1. SnPtS2TeSe, freestanding sheet: PBEsol E_mix (reference: SnPtS2Se2 and SnPtS2Te2 sheets of the same type) 1.446 meV/atom
2. Sn2Pt2S4Te3Se, sheet: LAK (remark: doubtful: it includes the strain energy of another functional's geometry) E_mix (reference: SnPtS2Se2 and SnPtS2Te2 sheets of the same type) -4.200 meV/atom